Calculated properties

## monoclinic LuScMn2Fe2C4 [#5]
SOGGA11 results
mean atomic volume: 11 Å3/atom

## monoclinic ordered Ag4Al0.5Ga2.5 [#6]
PET-MAD-S 1.6 (machine-learned potential) results
Voigt–Reuss–Hill shear modulus: 18.92 GPa
aggregate Young's modulus Y (VRH): 52.47 GPa
frequency of the highest optical mode at Γ in the computed cell: 257.1 cm^-1
E_mix (ref. Ag4Al3 and Ag4Ga3, both R3m): 1.118 meV atom⁻¹
ν_VRH: 0.387
isotropic aggregate VP: 3.445 km/s

## (101)-oriented tetragonal Sc3CuAl2 surface [#123], 9.2 Å film
DFT (r2SCAN) results
DOS near EF (about ±0.2 eV): 0.649 states/eV per atom

## Mg3PdCu [Cmcm]
DFT (r2SCAN) results
a: 4.476 angstrom
b-axis lattice constant: 16.81 angstrom
c lattice constant: 4.474 angstrom
volumetric mass density: 4.793 g/cm³
average nearest-neighbor distance ⟨dNN⟩: 2.702 angstrom
shortest interatomic distance: 2.692 angstrom

## monoclinic CsSnF2Br [#8], neutral V(F) center, 35-atom cell, from the pure elements
AM05 results
remark: doubtful: it includes the strain energy of another functional's geometry
defect formation energy: 4.8 eV

## triclinic In7P4Sb3 [#1], neutral Sb(P) center (site 4 of 4), 28-atom cell, from the pure elements
DFT-PBEsol results
defect formation energy: 0.4 eV

## NiAu2Zn, (110) film, about 8 Å thick, with Ag for the outermost Au
TM results
work function Φ: 4.5 eV

## trigonal InAl5P3As3 [#156], neutral P(As) center (site 1 of 3), 36-atom cell
SCAN results
DOS near EF (about ±0.4 eV): 0.213 states/eV per atom